Crystal, Space group, System, Method, Theoretical band gap E_g [eV], measured
ScNbMnFe, P-43m, -, PBEsol+DMFT, 0.00, -
ordered In₀.₁Ga₀.₁Al₀.₈As₀.₄P₀.₆, Pm, (001) plane strained biaxially by +0.75%, GW (G0W0 from PBEsol), 1.94, -
In5GaAl2N2P6, Cm, -2% uniaxial strain along [001], DFT (PBEsol), 0.00, -
carbon dioxide, P4₂/mnm, P42/mnm starting geometry, DFT (r2SCAN), 7.28, -
2H graphite (carbon), -, -, HISS, 0.00, "band gap 0.0 eV (graphite, 0 K)"
AuCuMg₃Y₂, Amm2, -, DFT (r2SCAN), 0.00, -
Hg3Mg5S7Se, P3m1, -2% biaxial strain in the (0001) plane, DFT-LDA, 0.57, -
B₂Fe₃Ho, P6/mmm, -, HISS, 0.00, -
AuEu₂Ge, Fm3̄m, +2.25% shear deformation between [001] and [110], SCAN, 0.00, -
RbSc₂Se₄Tl, P6̄m2, at the lattice parameters of RbY₂TlSe₄, WC, 1.29, -
InSe, Pm-3m, on the lattice of InTe, HSE12s, 0.00, unstrained InSe (phase not stated): band gap 1.26 eV (bulk)
C4H5F2NO2, P21/c, at 4.5 GPa, DFT-LDA, 5.39, -
Ni₂Si₂Zr, I4/mmm, +4.5% shear deformation between [100] and [001], mBEEF, 0.00, -
CoNiSb₄V₂, P3̄m1, -, hybrid DFT (HSE06), 0.00, -
ordered Cd₀.₅Zn₀.₅Se₀.₂₅Te₀.₇₅, P4̄m2, -, DFT (r2SCAN), 1.23, -
MnCr2SiSe6, R3, +2% biaxial strain in the (0001) plane, DFT (PBEsol), 0.00, -
Cl₂GeY₂, R3̄m, -, revM06, 1.65, -
Ga₂OTi₆, Fm3̄m, -, HISS+SOC, 0.38, -
ordered Hf₀.₈Ti₀.₂Se₁.₆Te₀.₄, P3m1, -, DFT-LDA, 0.00, -
cubic dicalcium germanide, -, -, LDA+SOC, 0.52, -
Co₆Ru, C2/m, (100) plane strained biaxially by +1%, DFT (PBEsol), 0.00, -
lutetium monogermanide, Cmcm, -, DFT (PBEsol), 0.00, -
Ga₅N₄Sb, R3m, (0001) plane strained biaxially by -0.5%, r²SCAN+rVV10, 0.00, -
Co₂Ir₃RhW₄, C2, at the lattice parameters of Ru₄Ir₃RhCo₂, DFT (r2SCAN), 0.00, -